[r2SCAN] Ba₃Ag₃In₈ [Immm, orthorhombic]: plasma frequency = 3.23 eV, rms band velocity at the Fermi level = 5.38 ×10⁵ m/s, ρ_0λ product = 26.6 ×10⁻¹⁶ Ω m², lowest free-carrier plasma energy = 2.96 eV, largest principal plasma frequency = 3.38 eV, ρ × λ (best axis) = 24.2 ×10⁻¹⁶ Ω m²